When Sn3GeO8 (space group P2/m) is calculated with MACE-MPA-0 (machine-learned potential), the formation energy is -1.78 eV/atom.

When V6AlSb (space group P-6m2) (at p = 7.5 GPa) is calculated with r2SCAN, the density of states within about 0.2 eV of the Fermi level is 1.062 states/eV per atom.

When ordered Sn0.25Ge0.75O (space group Cmmm) is calculated with PBE, the volume is 14.3 Å³/atom.

When Al3GaS6 (space group R3) (+1.5% uniaxial strain along [0001]) is calculated with PBE, the volume is 18.0 Å³/atom.

When Hf2ZrSiO8 (space group Cm) (at 10 GPa) is calculated with GLLB-SC, the theoretical band gap is 6.41 eV.

When Ga2PBr (space group P-6m2) is calculated with rev-vdW-DF2, the electron effective mass is 0.73 m_e.

When ScBN2 (space group P3m1) (at the lattice parameters of AlBN2) is calculated with r²SCANh, the theoretical smallest direct gap is 2.766 eV.

We ran r2SCAN on GaSc3O6 (space group R-3) (at p = 12 GPa) (remark: without LO-TO splitting) and found that its highest zone-center phonon is 733 cm-1.